DFT-LDA gives Pb2SeBr2 in R-3m a me* of 0.26 m_e. PBEsol+DMFT predicts that Ta₂NbGe₂Si₄ in #42 has a highest long-lived on-site d-electron moment in the paramagnetic (PM) phase of 0.041 μ_B, a largest instantaneous d-electron local moment of 1.719 μ_B and a QP mass enhancement of 1.020. DFT-LDA predicts that NiFeF₆ in #148 (on the lattice of FePdF6) has a computed electronic band gap of 0.00 eV. DFT (PBEsol) predicts that Lu3Se2S in Immm has an electronic density of states near the Fermi level (within about 0.2 eV) of 0.433 states/eV per atom. r2SCAN meta-GGA gives Fe₄ZrHf in #164 an E_f of -0.22 eV/atom. HSE06 hybrid DFT gives In2Al2BP5 in Cm (+1.2% biaxial strain in the (010) plane) a computed electronic band gap of 1.50 eV. MS2 predicts that a two-dimensional (2D) nanosheet of InSbGeTe₄ (remark: doubtful) has a CBM depth below vacuum of 4.36 eV. DFT (PBEsol) gives InSn₃N₂ in #194 (at 16 GPa) a volume of 15.6 Å³/atom. GLLB-SC gives CaZn2O3 in P3m1 (at 12 GPa) a computed electronic band gap of 3.19 eV. HSE06 hybrid DFT predicts that Ca3Sc3Sn2TaO14 in P321 (at 3 GPa) has a computed direct band gap of 4.757 eV and an orientationally averaged effective hole mass (harmonic average) of 1.640 m_e. r2SCAN meta-GGA predicts that SnTi₂P in #194 has a reflectance at 589 nm of 49.10 %, an index of refraction n for 589 nm light of 3.203, a k at 589 nm of 2.740, an index of refraction n for 193 nm light of 1.252 and a k at 193 nm of 2.420. r2SCAN meta-GGA predicts that a sheet of Sn2SeTe (+2% biaxial strain in its plane) has an E_vac − E_VBM of 4.69 eV. DFT (PBEsol) predicts that GaCsCl₃ in #225 has a me* of 0.31 m_e. r²SCAN+D3(BJ) predicts that Ga₂Tl₂S₃Se in #160 has an orientationally averaged effective hole mass (harmonic average) of 0.175 m_e. DFT (PBEsol) gives Na₃NO₃Se in #161 a me* of 0.43 m_e. MACE-MPA-0 (machine-learned potential) gives Au₅Mo in #189 (+2% biaxial strain in the (0001) plane) a strain energy of 7.208 meV/atom and an average in-plane stress (tensile positive) of 3.054 GPa. DFT (PBEsol) predicts that Co₇Zr in #225 (remark: without LO-TO splitting) has a highest Γ-point phonon frequency of 297 cm⁻¹. DFT-LDA predicts that Zn₄Mg₆Sr in #187 (remark: doubtful: it includes the strain energy of another functional's geometry) has an E_f of -0.13 eV/atom. DFT (PBEsol) gives Ti5NbRu6 in Immm a bulk elastic modulus of 238 GPa. HSE06 hybrid DFT predicts that MnFeAu4Pd3 in P-1 (P-1 order with 100% unlike pairs) has a net spin moment of 0.94 Bohr magnetons per atom. r2SCAN meta-GGA predicts that Al₂Cu₂NiPtTi₂ in #115 has a lattice constant a of 4.225 Å, a unit-cell parameter c of 6.094 Å, a volumetric mass density of 8.100 g cm⁻³ and a ⟨dNN⟩ of 2.583 Å. DFT (PBEsol) gives CuTi₆TeSe in #174 a volume of 16.2 Å³/atom. TM gives Zr₆Ga₂SO in #225 an electronic density of states near the Fermi level (within about 0.2 eV) of 0.706 states/eV per atom. TPSS gives ZrSeTe in C2/m an electronic density of states near the Fermi level (within about 0.2 eV) of 0.133 states/eV per atom. DFT-LDA predicts that TiNbSi4 in C2/m has an electronic density of states near the Fermi level (within about 0.4 eV) of 0.429 states/eV per atom. MVS gives AlSc₂Y₃N₆ in #25 a computed direct band gap of 0.748 eV. rev-vdW-DF2 predicts that Mo₂W₂Se₃Te₅ in #8 has an orientationally averaged effective hole mass (harmonic average) of 1.347 m_e. vdW-DF-cx gives GeSiO₄ in #43 a volume of 15.1 Å³/atom. DFT (PBEsol) predicts that orthorhombic nickel monogermanide in #62 (+2% biaxial strain in the (001) plane, other dimensions held) (remark: doubtful) has a strain energy of 11.23 meV/atom. vdW-DF2 predicts that Ni₆PdFe₅ in #65 has a net spin moment of 1.39 Bohr magnetons per atom. DFT (PBEsol) gives PdCr₃ in #223 an E_f of 0.20 eV/atom. vdW-DF-cx predicts that Nb3MoAl2C2 in P3m1 has a volume of 14.2 Å³/atom.